Calculated properties

free-standing 8-cation-layer (11-20) slab of hexagonal P-3m1 La2O3, Miller indices referred to a 3.9 × 3.9 × 6.1 Å cell, 2 H2O adsorbed per 41 Å² surface cell on each side by LDA on r2SCAN+rVV10 geometries (remark: not checked against measurements) -> excess energy over bulk hexagonal (P-3m1) and gas-phase H2O at 0 K -45.8 meV per cation